Simulation summary

reaction H2* → 2 H* on Al-terminated θ-CuAl2(001) precovered with 4.8 N(CH3)2 per nm², in-plane cell area 1.46 nm² / RPBE//rev-vdW-DF2 (remark: the surface itself rearranges; the search may have missed a lower arrangement of the layer) / activation barrier relative to the adsorbed reactant: 1.21 eV / reverse E$_{a}$ relative to isolated adsorbed products: 0.88 eV / E$_{TS}$ relative to the gas-phase reactant: 1.22 eV / ΔΔE_TS (covered − clean, each vs. gas phase): 0.48 eV
splitting of SiI$_{2}$CH$_{3}$* into CH$_{3}$* and SiI$_{2}$* on the Mo$_{5}$Si$_{3}$(110) surface with silicon as the outermost layer / RPBE//rev-vdW-DF2 / activation barrier relative to the adsorbed reactant: 1.09 eV
the reaction SiH3CH3* → CH3* + SiH3* on Si-terminated C54-TiSi2(111) precovered with 10.3 Cl per nm², 1.36 nm² cell / RPBE//rev-vdW-DF2 (remark: the surface itself rearranges; the layer rearranges into a lower form than its reference; the layer has a lower arrangement that the search missed; the barrier may be too high, as the path starts above the reactants' lowest state; counts from the reactant's rearranged layer; the top may be too high, as its layer is in a higher form than the reactant's; may include a further rebuilding of the surface; the reactant is unbound in this method, so this means little) / activation barrier relative to the adsorbed reactant: 4.06 eV
reaction HI* → H* + I* on Si-terminated NbSi$_{2}$(10$\bar{1}$2) precovered with 5.2 I per nm², in-plane cell area 1.53 nm² / optB88-vdW//rev-vdW-DF2 (remark: the same calculation in rev-vdW-DF2 missed its lab check on clean surfaces' barriers; the surface itself rearranges; the saddle is mainly another motion than the bond's breaking) / activation barrier relative to the adsorbed reactant: 0.18 eV / reverse E$_{a}$ relative to isolated adsorbed products: 1.36 eV / ΔΔE_TS (covered − clean, each vs. gas phase): -0.14 eV